Computed values

crystal	system	method	remark	log10 of the rate constant of the forward reaction in s⁻¹ at 200 °C	log10 of the rate constant of the forward reaction in s⁻¹ at 300 °C	log10 of the rate constant of the forward reaction in s⁻¹ at 400 °C	log10 of the reverse reaction rate per site in s⁻¹ at unit coverages and 300 °C
elementary step CCCC(C)O* → CCCCC* + O* on the Al/Cu-terminated θ-CuAl2(101) surface	-	harmonic transition-state theory on RPBE//rev-vdW-DF2	the surface itself rearranges	3.7	5.4	6.6	-3.6
HCOOH* → HCO* + OH* step on chd-precovered Ru(10-15) (1.2 chd nm⁻²)	1.69 nm² cell, chd: 1,3-cyclohexadiene	harmonic transition-state theory on r2SCAN+rVV10//rev-vdW-DF2	the same calculation in rev-vdW-DF2 missed its lab check on clean surfaces' barriers	8.5	9.3	9.9	0.4